Calculated properties

When C diffusion along the Σ5 (310)[001] symmetric tilt grain boundary in bcc Mo is calculated with r2SCAN (remark: this method missed its lab check), the segregation energy referenced to the solute's lowest-energy site in bulk Mo (negative values favor segregation) is -2.31 eV.